Computed values

## the gas-phase ligand exchange MoO2(acac)2 + Si2H6 → MoH(O)2(acac) + CH3C(O)CHC(CH3)OSiH2SiH3, acac: acetylacetonate
transition-state theory with Eckart tunneling on ωB97M-V//ωB97X-D3(BJ) results
remark: not checked against measurements; part of the path wasn't followed, so the barrier may be higher
log10 of the per-collision reaction probability at 100 °C in the high-pressure limit: -24.2
log10 of the per-collision reaction probability at 200 °C in the high-pressure limit: -20.3
log10 of the per-collision reaction probability at 300 °C in the high-pressure limit: -17.8
log10 of the per-collision reaction probability at 400 °C in the high-pressure limit: -16.0

## clean Ru(0001) surface, reaction EtSH → C2H5S* + H* (by C-H scission; EtSH = ethanethiol), in-plane cell area 1.01 nm²
RPBE//r2SCAN+rVV10 results
remark: r2SCAN+rVV10 missed its lab check on barriers; a lower path may exist
ETS − EIS, with the adsorbed state as initial state (IS): 0.85 eV
transition-state level, with the zero of energy at the separated reactants: 0.15 eV

## second transition state for cleavage of the Si-N bond in the silicon nitride cluster model Si(NHSiH3)2(NH2)-NHSiH3 by aqueous HF2⁻, 3 further explicit waters, etchant at 1 mol/L, associative path; at this point: 2 H transfers
ωB97M-V/SMD//B3LYP-D4 results
bond order (Wiberg) of the Si–N linkage to the departing fragment: 0.55
IAO charge on the central Si atom: 1.76 e
leaving N atom charge (IAO): -0.99 e

## Zn at the coincidence interface of Ru(0001) with Si-terminated 3C-SiC(111), most stable site, one solute atom per 0.76 nm², matched at 4:3 surface cells, rotated by 30°, SiC strained by 1.4% and 1.4%
DFT-r2SCAN results
remark: an idealized interface, with no sites tried inside the SiC
distance between the zinc solute and its closest ruthenium neighbor: 2.64 angstrom
distance between the zinc solute and its closest carbon neighbor: 2.79 angstrom
distance between the zinc solute and its closest silicon neighbor: 2.89 angstrom
Q_Bader(Zn solute): 0.38 e
Zn solute Voronoi volume: 14.6 Å3

## F-decorated Σ3 (111)[1-10] STGB of BCC Mo, interstitial solute, areal density 1.45 nm⁻²
LAK + Landauer transport results
remark: the same calculation in r2SCAN missed its lab check on pure metals' clean boundaries; may not be converged
impurity-induced excess boundary resistance (resistance × area): 0.049 fΩ m²
RA product: 0.856 fΩ m²
mean reflection coefficient for electrons: 49.9 %
Landauer conductance per unit area: 0.5824 ×10¹⁵ S/m²

## amorphous Si3N4 with 4.3 NH2 and 4.3 NH per nm², bis(ethylcyclopentadienyl)ruthenium adsorbed on a full inhibitor layer of butyltrihydroxysilane (bound by Si(nBu)(OH)3 + NH2* → SiC4H11O3* + NH3; 3.4 per nm²), 1.16 nm² cell, gas at 10 Pa
transition-state theory on r2SCAN+rVV10 results
remark: not checked against measurements; one patch of a glass that a learned potential made; the slab has a lower form; with estimated vibrations
log10 of the fractional coverage of physisorbed or chemisorbed intact molecules in equilibrium with the gas at 250 °C, not counting reactions: -6.0

## 2×1-reconstructed (100) face of germanium with each row consisting of identically oriented OH–Ge–Ge–H dimers, band of the antisymmetric deformation of CH3 bonded to C (mixed with the scissor of CH2 bonded to C and N; 6 modes per cell) at the reacting site after the step O-H* + Hf(NEtMe)4 → O-Hf(NEtMe)3* + HNEtMe, 1.3 nm² per periodic cell
DFT-PBEsol results
remark: not checked against measurements; the product may have lower forms; rough, from few k-points
in-plane IR intensity per cell (x + y): 50 km/mol

## gaseous NbF⁺, quartet, cation of: niobium monofluoride
ωB97X-D3(BJ) results
zero-point energy: 0.038 eV
harmonic vibrational frequency: 618 cm⁻¹

## amorphous Si2N2O with 1.7 NH2, 3.4 OH and 3.4 NH per nm²
r2SCAN ΔSCF on r2SCAN+rVV10 geometries results
remark: its lab check passed, but had no case like this; one small patch, and a learned potential made the glass; the surface is metastable, as it has a lower form
EB(Si 2p3/2) (interior site ~5 Å deep, E_vac = 0, calibrated to one experimental line): 106.66 eV
EB(N 1s) (interior site ~5 Å deep, E_vac = 0, calibrated to one experimental line): 402.20 eV
EB(O 1s) (interior site ~5 Å deep, E_vac = 0, calibrated to one experimental line): 536.35 eV

## O_i in low-density a-InGaZnO4 (ρ = 5.53 g/cm³), at a site where it rests at charge 0 as a peroxide ion, with O bonded to Zn at 1.98 Å, In at 2.17 Å, and O bonded to Ga at 1.99 Å, Zn at 2.05 Å, In at 2.57 Å
HSE06 (relaxed in HSE06) results
remark: a learned potential made the glass; not checked against measurements, and a related check on crystals missed; the RPA puts such levels lower in energy; one site in one model
(0/2-) thermodynamic transition level below the conduction band edge: 0.92 eV

## aqueous silicon oxynitride etch step in which water breaks the Si-N bond of the model cluster Si(OSiH3)3-NHSiH3 with the help of H3PO4, plus 3 explicit H2O, etchant conc. 1 M, proceeding associatively
r2SCAN-D4/SMD//B3LYP-D4 results
remark: this method missed its lab check; ωB97M-V's Si-N barriers are far below those from measured etch rates
effective activation Gibbs energy at 25 °C (maximum rise above the lowest preceding minimum, reactants included): 64.6 kJ mol⁻¹
log₁₀(k_TST/s⁻¹) per bond (25 °C, [etchant] = 1 M): 1.5

## short-circuited TiN(001)/KNbO3(001)/TiN(001) heterostructure with KNbO3 in the tetragonal P4mm phase, 17 cation planes thick, ending in KO, rock-salt TiN strained to fit the film, abrupt single-domain model, polarity named as it started, at the interface that the polarization points away from
r2SCAN+rVV10 results
remark: not checked against measurements; the electrode is strained by up to 6.0%; the film lost most of its polarization as it relaxed
number of contacts from film O to electrode Ti, normalized by interface area: 6.3 per nm²
d_min(O_film–Ti_electrode): 1.76 angstrom
mean separation of film O and electrode Ti atoms in contact across the interface: 1.76 angstrom
number of contacts from film K to electrode Ti, normalized by interface area: 31.7 per nm²
d_min(K_film–Ti_electrode): 3.03 angstrom
mean separation of film K and electrode Ti atoms in contact across the interface: 3.43 angstrom

## LaAuCd [#189], r2SCAN-relaxed structure
DFT-HSE06 results
specific Sharvin conductance, (0001) plane: 0.574 ×10¹⁵ S/m²
specific Sharvin conductance, (10-10) plane: 0.400 ×10¹⁵ S/m²
specific Sharvin conductance, (11-20) plane: 0.399 ×10¹⁵ S/m²
specific Sharvin conductance, (10-11) plane: 0.557 ×10¹⁵ S/m²

## elementary step Mo(NH)F* → Mo(NH)* + F* on β-Mo2N(001) (Mo/N termination)
rev-vdW-DF2 results
remark: this method puts whole depositions too far uphill; the program warned about an electronic state
ΔE of reaction with adsorbates at infinite separation: 1.09 eV

## reactant complex of the gas-phase abstraction Ru(EtCp)(dmpd) + OH → Ru(cyclo[C(CH2CH2)CHCHCHCH])(dmpd) + H2O, doublet; dmpd: 2,4-dimethylpentadienyl
PW6B95-D3(BJ)//ωB97X-D3(BJ) results
remark: not checked against measurements
298 K enthalpy referenced to the isolated reactants: -131.3 kJ mol⁻¹

## Si4O5N2 on Si(001), O atom (bonded to 2 Si at 1.62 to 1.67 Å with an angle of 129°; 1.9 Å from the defect's centre; 5.2 Å into the amorphous Si4O5N2 from the interface) at a Si dangling bond (backed by two N and one O) with added F (charge 0; 4.1 Å into the amorphous Si4O5N2 from the interface) in a stack
PBEsol ΔSCF on HSE06 geometries results
remark: atoms' shifts narrowly missed their lab check; one small model of the interface
O 1s binding energy shift with respect to the same atom without the defect: 0.30 eV
O 1s binding-energy shift excluding final-state screening, vs. the same atom with no defect: 0.17 eV
final-state component of the O 1s CLS vs. the same atom in the defect-free cell: 0.13 eV

## amorphous In-Ga-Zn-O (In:Ga:Zn = 2:1:1), O atom (bonded to 3 In and 1 Zn; 2.69 Å from the defect) at an O vacancy holding one H (charge +1; as H on metal; the missing O was bonded to 3 In and 1 Zn; nearest metals In at 1.9 Å, In at 2.5 Å, Zn at 2.6 Å, In at 2.7 Å and In at 3.3 Å)
HSE06 on r2SCAN geometries results
remark: such values missed their lab check; a learned potential made the glass; includes a lasting rearrangement of the glass
C_Q(¹⁷O): -2.78 MHz

## gaseous RhH(SiH3)Cp(CO)
ωB97X-D3(BJ) results
molecular dipole moment: 3.00 D

## CH3CH(CH3)O adlayer on the Si-terminated C49-TiSi2(021) surface (a < c < b), slab cell with a surface area of 1.36 nm²
rev-vdW-DF2 results
remark: not checked against measurements
average formation energy ΔE_form per adsorbed species at 0.7 adsorbates/nm², with gaseous CH4, H2O and H2 as references: 0.44 eV
average formation energy ΔE_form per adsorbed species at 1.5 adsorbates/nm², with gaseous CH4, H2O and H2 as references: 0.47 eV
average formation energy ΔE_form per adsorbed species at 2.2 adsorbates/nm², with gaseous CH4, H2O and H2 as references: 0.52 eV
average formation energy ΔE_form per adsorbed species at 2.9 adsorbates/nm², with gaseous CH4, H2O and H2 as references: 0.64 eV
average formation energy ΔE_form per adsorbed species at 3.7 adsorbates/nm², with gaseous CH4, H2O and H2 as references: 0.72 eV
average formation energy ΔE_form per adsorbed species at 4.4 adsorbates/nm², with gaseous CH4, H2O and H2 as references: 0.88 eV

## heavily bromine-doped ZnO (P63mc, 6.25% of the oxygen replaced, 2.6×10²¹ dopant atoms/cm³), regularly spaced neutral dopants, constrained to the pristine r2SCAN cell, no SO coupling
DFT-r2SCAN results
remark: not checked against measurements
band velocity renormalization v/v_undoped at the Fermi surface (corrected for Brillouin-zone folding): 0.99
unfolded spectral weight at the Fermi level: 85 %
proportion of the band's wavefunction weight on Br sites at E = EF: 2.0 %
wavefunction weight of the undoped band on the replaced atom at kF: 3.7 %

## Si at the Σ11 (113)[1-10] symmetric tilt grain boundary in fcc Rh, substituting on the most compressed Rh site, one solute atom per 0.84 nm²
DFT-r2SCAN results
remark: this method missed its lab check
segregation energy ΔE_seg from a bulk Rh substitutional site (negative if bound): -0.01 eV

## a Ga dangling bond (backed by two As and one O) with Si in place of the Ga near the interface of Al2O3 on cation-terminated In0.5Ga0.5As(001), 0.4 Å into the In0.5Ga0.5As from interface 1, the upper cation-terminated (001) face of In0.5Ga0.5As against Al2O3
HISS results
remark: one site in one model; one charge is only metastable; a nearby site is lower; a lower state of another sort isn't counted; the same calculation in HSE06 missed its lab check
thermodynamic charge transition level ε(0/-2) referenced to the In0.5Ga0.5As valence band maximum: 1.73 eV

## RuCl(CO) adsorbed on Al-terminated RuAl(100) precovered with 5.6 I per nm², slab cell with a surface area of 1.07 nm²
optB88-vdW//rev-vdW-DF2 results
remark: the same calculation in rev-vdW-DF2 missed its lab check on clean surfaces
E_f [Ru(s)/CH4(g)/H2O(g)/HCl(g)/H2(g) references]: 0.70 eV
ΔΔE_ads vs. clean surface (positive = weaker binding): 0.77 eV

## aqueous species Fe(C5H9NO2)(OH)(H2O)4²⁺, octahedral, sextet, ligand bound by 1 carboxyl O, protonated at amine N; ligand, in any protonation state: L-prolinate
ωB97M-V/SMD//B3LYP-D4 with no outer waters results
Wiberg bond order of the Fe–O(carboxyl) bond: 0.31
WBO(Fe–OH): 0.68
smallest WBI between Fe and a coordinated water molecule: 0.15
WBI_max(Fe–OH₂): 0.22